Calculated properties

Within AM05, Mn5Si3-type Zr₅Si₃ (P6₃/mcm) is found to have an electronic density of states near the Fermi level (within about 0.4 eV) of 0.535 states/eV per atom. Mn₂CuCoSe₄ (P4̄2m) was studied in MACE-MPA-0 (machine-learned potential), where its mean atomic volume equals 22.9 Å3/atom. In3Ga3PAs5 (Pm) was studied in rev-vdW-DF2, where its calculated energy separation between the highest filled and lowest empty states equals 0.026 eV. Aluminum-site cadmium (CdAl) (3-fold site) in Ba₂Sr₃Al₅Sn (P6̄m2) (1 out of 20) was studied in HSE12s (remark: doubtful), where its electronic density of states near the Fermi level (within about 0.4 eV) equals 0.306 states/eV per atom. Within TM, the (001) facet of Sr₃ZnIn (Cmcm) (11.3 Å thick) is found to have an electronic density of states near the Fermi level (within about 0.2 eV) of 0.650 states/eV per atom. Within DFT (PBEsol), the (100) facet of Ta₄CS₅ (C2/m) (14.6 Å thick) is found to have an E_vac − EF of 4.18 eV. Within MACE-MPA-0 (machine-learned potential), Ir₃PtGa₄ (P4/mmm) is found to have a Voigt–Reuss–Hill shear modulus of 47.66 GPa, a Young's modulus E in the Hill approximation of 133.8 GPa, a stiffness matrix element C11 of 349.7 GPa, a stiffness matrix element C12 of 130.4 GPa, a stiffness matrix element C13 of 212.0 GPa and a stiffness matrix element C33 of 292.5 GPa. Within OFR2, neutral iridium on the yttrium site (IrY) in Y₂Ir₃Ga (R3̄m) (supercell size: 48 atoms, reference: pure elements) (remark: doubtful: it includes the strain energy of another functional's geometry) is found to have a defect formation enthalpy ΔHf of 2.82 eV. Cs₆Na₃Ir₃O₂Cl₁₆ (P1̄) (distant dopant pair) was studied in rVV10 (remark: doubtful), where its calculated max. energy gap near EF equals 0.804 eV. Within optB88-vdW, Ta3Nb3Pd2 (R32) is found to have an electronic density of states near the Fermi level (within about 0.4 eV) of 1.066 states/eV per atom. Within DFT-LDA, Ca₂Ag₂Te₂ICl (C2/m) (remark: doubtful: it includes the strain energy of another functional's geometry) is found to have a mixing enthalpy with respect to R3̄m CaAgTeI and R3̄m CaAgTeCl of 20.44 meV atom⁻¹. A sheet of MgSnSi2O6 (R3) (3 layers) was studied in rev-vdW-DF2, where its electron band mass equals 1.06 mₑ.